Calculated properties

At the DFT (r2SCAN) level, cuspidine-type Sr$_4$Si$_2$O$_7$F$_2$ shows a Pugh ratio (K/G) of 1.83, a P-wave velocity V$_P$ of 5.87 km s⁻¹, a transverse sound velocity of 3.30 km s⁻¹, an average elastic wave velocity v$_m$ of 3.67 km s⁻¹, a T$_{Debye}$ of 437 K and a minimum lattice thermal conductivity of 1.1 W/(m·K).